Calculated properties

crystal; space group; functional; electronic density of states near the Fermi level (within about 0.2 eV) [states/eV per atom]; mean carrier speed at the Fermi energy [10⁵ m/s]
AgZr3; I4/mmm; HSE06; 0.974; 3.269